* rutile TiO2(001) surface, 4.4 Å slab: DFT-PBEsol calculated electronic band gap 1.4 eV; vs lab value: bulk TiO2 (rutile, P42/mnm): band gap = 3.0 eV
* ordered Li0.5K0.5F (I-42d): DFT-r2SCAN calculated electronic band gap 7.1 eV
* Li (Fm-3m), (001) surface, 6.5 Å film: DFT (LDA) calculated electronic band gap 0.0 eV; vs lab value: bulk Li (bcc, Im-3m): band gap = 0 eV (a metal, no gap)
* Na2PtH6 (Fm-3m), (110) surface, 5.1 Å film: HSE06@PBE calculated electronic band gap 5.1 eV
* PbSiGe2(11-20) surface (R3m), 8.3 Å slab: DFT-PBE calculated electronic band gap 0.0 eV
* HfVO4(010) surface (Cmmm), 6.6 Å slab: HSEsol calculated electronic band gap 1.5 eV
* CsCl-type MgRh (Pm-3m), (110) surface, 8.7 Å film: PW91 calculated electronic band gap 0.0 eV
* ordered Ge1.5Sn1.5N4 (C2): HSE06@PBE calculated electronic band gap 1.5 eV